## Mo3WSe8 (space group Pm)
r2SCAN+D3(BJ) results
energy relative to the R3m ordering: 0.540 meV atom⁻¹

## AgInSe2 (space group R3m), Pm order with 50% unlike pairs
RPA@r2SCAN results
remark: doubtful: it includes the strain energy of another functional's geometry
energy relative to the R3m ordering: -0.218 meV atom⁻¹

## Sb3InTe6 (space group R-3m), R-3m order with 17% unlike pairs
MACE-MPA-0 (machine-learned potential) results
remark: doubtful: it includes the strain energy of another functional's geometry
energy relative to the R3m ordering: -0.212 meV atom⁻¹

## HgZnSe2 (space group Ima2)
MS0 results
remark: doubtful: it includes the strain energy of another functional's geometry
energy relative to the R3m ordering: -6.321 meV atom⁻¹

## RaSSrTe (space group Cm, #8)
HSE results
energy relative to the R3m ordering: 17.97 meV atom⁻¹

## ordered InAs$_{0.5}$Sb$_{0.5}$ (space group P$\bar{4}$m2, #115)
GGA-PBEsol results
energy relative to the R3m ordering: -3.667 meV atom⁻¹